crystal	space group	theory	result
CaYC₄	Cmmm, orthorhombic	HSEsol	N(E) within ~0.2 eV of E_F 0.127 states/eV per atom
Ag3Cu	P63/mmc	SOGGA	formation energy from the elements 0.08 eV atom⁻¹